1. Ba2CoCuO6 in P-3m1, -4.5% uniaxial strain along [0001], other dimensions held: CHGNet 0.3.0 (machine-learned potential) E(ε) − E(0) 11.07 meV per atom, σ_uniaxial (tensile > 0) -6.194 GPa